Calculated properties

## h-BN (P63/mmc), B on N's site next to a vacancy of N, at the measured lattice, charge 0, spin 1/2, about Cs symmetry, nucleus: B with 3 B at 1.58 to 1.63 Å, part of the defect and with the most spin
PBEsol on HSE06 geometries results
isotropic ¹¹B hyperfine coupling constant: 2.30 MHz
axial part b of the boron-11 hyperfine tensor (where A∥ = a + 2b): 18.9 MHz
C_Q(¹¹B): 4.66 MHz
Voronoi spin population of the atom: 0.344 electrons